Q: What does PBE+D3(BJ) give for MgHgI4 [P-4m2] (-0.75% biaxial strain in the (001) plane) (remark: without LO-TO splitting)?
A: The highest optical phonon frequency at Γ is 304 cm-1.

Task: estimate the LDA result for Y2In5N7 [R-3m].
Answer: heat of formation -0.65 eV/atom